transition-state theory on rev-vdW-DF2//r2SCAN+rVV10 run on bare Ru(0001) slab, reaction Ru(cymene)(chd) → Ru(cymene)* + chd* (Ru(cymene)(chd) = (1,3-cyclohexadiene)(p-cymene)ruthenium) at a full inhibitor layer of (dimethylamino)trimethylsilane (bound by SiMe3(NMe2) → SiC5H14N* + ½ H2; 1.9 per nm²), less one molecule per cell,, in-plane cell area 1.57 nm², pressure of the gas 10 Pa (remark: not checked against measurements; a spectator ligand has slipped on or left its metal; an unconfirmed saddle; with estimated vibrations) finished: Arrhenius activation energy of the reaction from the adsorbed state at 250 °C = 1.37 eV, log10(k/s⁻¹) from the adsorbed state at 250 °C = -0.1, log kb (base 10, backward reaction, s⁻¹) at 250 °C = 3.3, log10 of the site-normalised forward rate (s⁻¹) at 250 °C, reverse step neglected = -0.1
transition-state theory on rev-vdW-DF2//r2SCAN+rVV10 run on bare Cu(111) slab, reaction HfCp(NMe2)3 → C11H22HfN3* + H* (by C-H scission; HfCp(NMe2)3 = (cyclopentadienyl)tris(dimethylamido)hafnium) at a full inhibitor layer of CF3COOH (bound by CF3COOH → C2O2F3* + ½ H2; 6.1 per nm²), in-plane cell area 1.48 nm², pressure of the gas 10 Pa (remark: not checked against measurements; a higher saddle may lie on the way; a surface atom is drawn up, over an unknown barrier; an unconfirmed saddle; the adsorbed precursor is ionized, so this holds only at about one per cell; the inhibitors move aside, over an unknown barrier; with estimated vibrations) finished: Arrhenius activation energy of the reaction from the adsorbed state at 250 °C = 2.55 eV, log10(k/s⁻¹) from the adsorbed state at 250 °C = -11.8
transition-state theory on HSE06-D3(BJ)//r2SCAN+rVV10 run on amorphous Ta2O5 surface bearing 4.7 OH groups per nm², reaction O-H* + Hf(NMe2)4 → O-Hf(NMe2)3* + HNMe2 (Hf(NMe2)4 = tetrakis(dimethylamido)hafnium) at a full inhibitor layer of acetylacetone (enol) (bound by Hacac + OH* → C5H7O2* + H2O; 3.1 per nm²), in-plane cell area 1.27 nm², pressure of the gas 10 Pa (remark: not checked against measurements; from a constrained structure, not a true saddle; one patch of a glass that a learned potential made; the slab has a lower form; with estimated vibrations) finished: Arrhenius activation energy of the reaction from the adsorbed state at 250 °C = 0.74 eV, log10(k/s⁻¹) from the adsorbed state at 250 °C = 1.3, log kb (base 10, backward reaction, s⁻¹) at 250 °C = 5.2, log10 of the reaction probability at 250 °C = -10.3
transition-state theory on rev-vdW-DF2//r2SCAN+rVV10 run on a-Si3N4 with 4.3 NH2/nm² and 4.3 NH/nm², reaction N-H* + HfCp(NMe2)3 → N-Hf(C5H5)(NMe2)2* + HNMe2 (HfCp(NMe2)3 = (cyclopentadienyl)tris(dimethylamido)hafnium) at a full inhibitor layer of hexafluoroacetylacetone (enol) (bound by Hhfac + NH2* → C5HO2F6* + NH3; 1.7 per nm²), in-plane cell area 1.16 nm², pressure of the gas 10 Pa (remark: not checked against measurements; an unconfirmed saddle; its edge-sharing tetrahedra may be unusually reactive; one patch of a glass that a learned potential made; the slab has a lower form; with estimated vibrations) finished: Arrhenius activation energy of the reaction from the adsorbed state at 250 °C = 2.02 eV, log10(k/s⁻¹) from the adsorbed state at 250 °C = -8.5, log10 of the reaction probability at 250 °C = -26.1
transition-state theory on ωB97M-V//r2SCAN+rVV10 run on SiOCH model surface of methylated a-SiO2 (2.8 Si-CH3/nm², 1.4 OH/nm²), reaction OH* + iPrOH → OiPr* + H2O (iPrOH = isopropanol), in-plane cell area 1.45 nm², pressure of the gas 10 Pa (remark: r2SCAN+rVV10 missed its lab check on sticking probabilities; one patch of a glass that a learned potential made; the slab may have a lower form) finished: Arrhenius activation energy of the reaction from the adsorbed state at 250 °C = 1.32 eV, log10(k/s⁻¹) from the adsorbed state at 250 °C = -1.2, log kb (base 10, backward reaction, s⁻¹) at 250 °C = 0.2, log10 of the reaction probability at 250 °C = -11.1
transition-state theory on rev-vdW-DF2//r2SCAN+rVV10 run on wurtzite CoO(0001) with 5.7 bridging OH per nm² (a model of native cobalt oxide), reaction O-H* + Hf(NMe2)4 → O-Hf(NMe2)3* + HNMe2 (Hf(NMe2)4 = tetrakis(dimethylamido)hafnium) at a full inhibitor layer of butanethiol (bound by BuSH + OH* → C4H9S* + H2O; 5.7 per nm²), less one molecule per cell,, in-plane cell area 1.40 nm², pressure of the gas 10 Pa (remark: not checked against measurements; from a constrained structure, not a true saddle; this method nearly closes the oxide's gap; with estimated vibrations) finished: Arrhenius activation energy of the reaction from the adsorbed state at 250 °C = 3.82 eV, log10(k/s⁻¹) from the adsorbed state at 250 °C = -26.9, log10 of the reaction probability at 250 °C = -42.6
transition-state theory on rev-vdW-DF2//r2SCAN+rVV10 run on amorphous Al2O3 surface bearing 7.2 OH groups per nm², reaction [CHO2]* + Mo(CO)6 → [CHO2]Mo(CO)5* + CO at a full inhibitor layer of HCOOH (bound by HCOOH + OH* → CHO2* + H2O; 4.5 per nm²), less one molecule per cell,, in-plane cell area 1.11 nm², pressure of the gas 10 Pa (remark: not checked against measurements; an unconfirmed saddle; one patch of a glass that a learned potential made; the slab has a lower form; with estimated vibrations) finished: Arrhenius activation energy of the reaction from the adsorbed state at 250 °C = 1.31 eV, log10(k/s⁻¹) from the adsorbed state at 250 °C = -0.3, log kb (base 10, backward reaction, s⁻¹) at 250 °C = 7.4, log10 of the reaction probability at 250 °C = -13.2
transition-state theory on r2SCAN+rVV10 run on amorphous HfO2 surface bearing 6.7 OH groups per nm², reaction [C4H9N]H* + HfCp(NMe2)3 → [C4H9N]Hf(C5H5)(NMe2)2* + HNMe2 (HfCp(NMe2)3 = (cyclopentadienyl)tris(dimethylamido)hafnium) at a full inhibitor layer of butylamine (bound by BuNH2 + OH* → C4H10N* + H2O; 4.2 per nm²), in-plane cell area 1.19 nm², pressure of the gas 10 Pa (remark: not checked against measurements; a higher saddle may lie on the way; one patch of a glass that a learned potential made; with estimated vibrations) finished: Arrhenius activation energy of the reaction from the adsorbed state at 250 °C = 2.95 eV, log10 of the forward prefactor in s⁻¹ at 250 °C, with the adsorbed state as the initial state = 8.1, log10(k/s⁻¹) from the adsorbed state at 250 °C = -20.3, log kb (base 10, backward reaction, s⁻¹) at 250 °C = 7.6, log10 of the reaction probability at 250 °C = -32.4
transition-state theory on r2SCAN+rVV10 run on bare W(110) slab, reaction MoOCl4 → MoOCl3* + Cl* at a full inhibitor layer of acetic acid (bound by AcOH → C2H3O2* + ½ H2; 7.4 per nm²), in-plane cell area 1.48 nm², pressure of the gas 10 Pa (remark: not checked against measurements; each molecule is taken to wait as the bound ion; from a constrained structure, not a true saddle; the adsorbed precursor is ionized, so this holds only at about one per cell; the inhibitors move aside, over an unknown barrier; the top may be a constrained point on the way into the layer; with estimated vibrations) finished: Arrhenius activation energy of the reaction from the adsorbed state at 400 °C = 2.57 eV, log10 of the forward prefactor in s⁻¹ at 400 °C, with the adsorbed state as the initial state = 11.8, log10(k/s⁻¹) from the adsorbed state at 400 °C = -7.4, log10 of the site-normalised forward rate (s⁻¹) at 400 °C, reverse step neglected = -7.4
transition-state theory on rev-vdW-DF2//r2SCAN+rVV10 run on clean NiAl(110), reaction H2 → H* + H*, in-plane cell area 0.92 nm², pressure of the gas 10 Pa (remark: r2SCAN+rVV10 missed its lab check on barriers) finished: Arrhenius activation energy of the reaction from the adsorbed state at 250 °C = 0.06 eV, log10(k/s⁻¹) from the adsorbed state at 250 °C = 12.3, log kb (base 10, backward reaction, s⁻¹) at 250 °C = 6.2, log10 of the reaction probability at 250 °C = -3.7
transition-state theory on rev-vdW-DF2//r2SCAN+rVV10 run on hydroxylated monoclinic ZrO2(-111) facet bearing 4.5 bridging OH groups per square nanometer, reaction O-H* + MoCl5 → O-MoCl4* + HCl at a full inhibitor layer of bis(dimethylamino)dimethylsilane (bound by SiMe2(NMe2)2 + H* → SiC4H12N* + C2H7N; 2.3 per nm²), less one molecule per cell,, in-plane cell area 1.33 nm², pressure of the gas 10 Pa (remark: not checked against measurements; with estimated vibrations) finished: Arrhenius activation energy of the reaction from the adsorbed state at 400 °C = 1.58 eV, log10(k/s⁻¹) from the adsorbed state at 400 °C = 1.8, log kb (base 10, backward reaction, s⁻¹) at 400 °C = 4.1, log10 of the reaction probability at 400 °C = 0.0
transition-state theory on optB88-vdW//r2SCAN+rVV10 run on clean TiN(100), reaction WF6 → WF5* + F* at a full inhibitor layer of bis(dimethylamino)dimethylsilane (bound by SiMe2(NMe2)2 → SiC4H12N* + C2H6N*; 1.1 per nm²), less one molecule per cell,, in-plane cell area 1.78 nm², pressure of the gas 10 Pa (remark: not checked against measurements; its electronic state is in doubt; with estimated vibrations) finished: Arrhenius activation energy of the reaction from the adsorbed state at 400 °C = 0.61 eV, log10(k/s⁻¹) from the adsorbed state at 400 °C = 8.7, log kb (base 10, backward reaction, s⁻¹) at 400 °C = 0.7, log10 of the reaction probability at 400 °C = 0.0